Calculated properties

- OH adsorbed on Ir(211) precovered with 1.6 (MeCp) per nm², 1.82 nm² cell: optB88-vdW//rev-vdW-DF2 (remark: the same calculation in rev-vdW-DF2 missed its lab check on clean surfaces; the clean surface's cell may differ in width) weakening of adsorption relative to the clean surface (positive if weaker) 0.06 eV
- N2O on Ru(0001) with 2.9 preadsorbed CH2CHCH2 per nm², supercell area of 1.02 nm²: rev-vdW-DF2 net QTAIM charge on the adsorbate -1.27 e, adsorption-induced work function change 0.39 eV, maximum harmonic vibrational wavenumber of the adsorbate 876 cm^-1
- InGaZnO4 in a low-density amorphous state at 5.53 g/cm³, O vacancy holding one H (charge 0; as H on metal; the missing O was bonded to 4 In; nearest metals In at 2.2 Å, In at 2.3 Å, In at 2.6 Å, In at 2.7 Å and Ga at 3.6 Å): LAK on r²SCAN geometries (remark: not checked against measurements; a learned potential made the glass; this form is never the stable one in HSE06) standard deviation of the full EPR spectrum due to In, Ga and H hyperfine splittings 667.3 mT, rms EPR linewidth ΔB_rms (whole pattern, In, Ga and H hyperfine structure, top-contributing nucleus left out) 29.1 mT, spin PR (fraction of the ~170-atom supercell) 0.027
- reaction intermediate of WH3F3 + AlH3 → WH4F2 + AlH2F (ligand exchange, gas phase), spin singlet, original and newly formed bonds coexisting: ωB97X-D3(BJ) entropy relative to the separated reactants at 298 K and 1 bar -159.8 J/(mol K), d(W–Al) of the additional bond between the reactants 2.93 Å, Mayer bond order for the additional inter-reactant W-Al bond 0.17, net Hirshfeld charge on the first reactant moiety 0.01 e
- amorphous Ga-Zn oxide (Ga:Zn = 1:2), Zn atom (bonded to 4 O; 3.29 Å from the defect) at an O vacancy (charge 0; the missing O was bonded to 4 Zn; nearest metals Zn at 1.5 Å, Zn at 1.6 Å, Zn at 1.9 Å, Zn at 2.2 Å and Zn at 3.1 Å): r2SCAN meta-GGA (remark: such values missed their lab check; a learned potential made the glass; the sign means little, as η is near 1) zinc-67 quadrupolar coupling C_Q 25.2 MHz, asymmetry η_Q of the quadrupole coupling tensor 0.93
- P in-diffusion saddle point for the Si termination of PtSi(011), b < a < c, P at 1.3 atoms/nm², between the surface minimum and the lowest minimum down to 2.37 Å: rev-vdW-DF2 (remark: the saddle leads to a state with a displaced host atom) greatest distance moved by a host atom 1.53 Å, lattice distortion energy of the host 2.77 eV
- a-HfO2 terminated by OH at an areal density of 6.7 nm⁻², band of the O-H stretch of OH bonded to two Hf (2 modes per cell) at the reacting site after the step O-H* + O-HfCl3* → (O)2HfCl2* + HCl (earlier: HfCl4 binds at O-H and loses Cl as HCl), 1.2 nm² surface cell: rev-vdW-DF2 (remark: one small patch, and a learned potential made the glass; the product may have lower forms) average bond length for the stretching mode 0.974 Å
- a shorted capacitor of polar (Pca21) HfO2 (001) between W(110) electrodes, 8 cation planes thick, bcc W strained to fit the film, abrupt single-domain model, polarization counted from cubic fluorite, with 1/2 N added for each outermost cation at its top interface: PBEsol with a finer k-mesh on r²SCAN+rVV10 geometries (remark: not checked against measurements) areal energy difference ΔE/A (polarised up minus polarised down) 0.06 J/m2
- polar o-ZrO2 co-doped on the cation sublattice with Sr (3.12%) and Mo (3.12%), unstressed, one Zr30SrMoO64 SQS, uniform polarization inversion, polar → tetragonal → reversed polar: r²SCAN+rVV10 transition-state volume per cation 34.41 Å³, calculated bandgap (at the transition state) 2.48 eV
- SiH2Cl adsorbed on Co/Si-terminated CoSi(100) precovered with 3.4 CH2CHCH2 per nm², 1.17 nm² cell: rev-vdW-DF2 (remark: this method missed its lab check on clean surfaces; the layer rearranges into a higher form than its reference, and a lower one may exist) formation energy E_f with respect to gaseous SiH4, HCl and H2 -2.01 eV, weakening of adsorption relative to the clean surface (positive if weaker) 0.27 eV
- hexagonal Ti3SiC2 (P63/mmc, no. 194), substitutional Sn impurity at the Si site: PBEsol on r²SCAN geometries (remark: not checked against measurements) defect formation energy of dissolved Sn, chemical potentials fixed by bulk Sn and bulk Si 0.56 eV
- a-Ga-Zn-O (cation ratio Ga:Zn = 1:1), O atom (neighbours Ga at 1.80 Å (which has 4 O), Ga at 1.84 Å (4 O), Zn at 2.30 Å (3 O); 3.47 Å from the defect) at an O vacancy holding one H (charge -1; as H on metal; the missing O was bonded to 1 Ga and 3 Zn; nearest metals Zn at 1.7 Å, Ga at 1.7 Å, Zn at 1.8 Å, Zn at 2.1 Å and Zn at 3.7 Å): r2SCAN meta-GGA (remark: such values missed their lab check; a learned potential made the glass; it may ionize in a larger cell; metals trap two of the electrons) ¹⁷O C_Q -5.02 MHz, asymmetry η_Q of the quadrupole coupling tensor 0.81
- the Si adatom on Si-terminated C11b WSi2(101), ideal cut, lowest-energy termination: r2SCAN meta-GGA (remark: not checked against measurements; this ideal face wouldn't be stable in equilibrium) attempt frequency ν_0 (Vineyard) across [010] 3.0 THz, magnitude of the imaginary mode frequency at the saddle point for the hop across [010] 2.6 THz
- gas-phase dissociative electron attachment e⁻ + Pt(MeCp)Me → PtMe + MeCp⁻: CCSD(T)//ωB97X-D3(BJ) (remark: not checked against measurements; a ground state's spin is unsure) thermochemical threshold at 0 K 1.00 eV
- cubic MgO (Fm-3m, no. 225), substitutional Pb impurity at the Mg site, charge 0, atom: O with 5 Mg at 1.95 to 2.16 Å and 1 Pb at 2.34 Å, 2.3 Å from the defect: HSE06 ΔSCF on r²SCAN geometries (remark: such values missed their lab check) O 1s BE shift vs. pristine crystal -0.54 eV
- Si-doped anatase TiO2 (I41/amd) with 6.25% of the Ti sites substituted (1.8×10²¹ cm⁻³), periodic dopants in charge state q = 0, undoped lattice parameters from r2SCAN, w/o SOC: TASK on r²SCAN geometries (remark: not checked against measurements) electron–dopant coupling strength (RMS matrix element × cell volume, Δk = 0.66 Å⁻¹, 0.12 eV from the CB edge) 25 eV Å³